{"compound": "OH-terminated α-cristobalite SiO2(101) with 4.9 OH nm⁻² as single silanols", "system": "reaction O-Ta(NMe2)4* + NH2 → O-Ta(NMe2)3(NMeCH2)* + NH3 (hydrogen abstraction by a radical; following O-H* + Ta(NMe2)5 → O-Ta(NMe2)4* + HNMe2; the grafted Ta is bonded to one O of the surface), 1.63 nm² cell", "method": "r2SCAN+rVV10", "remark": "no other adsorption site was searched", "ZPE correction to the pre-reaction adsorption energy [eV]": 0.03}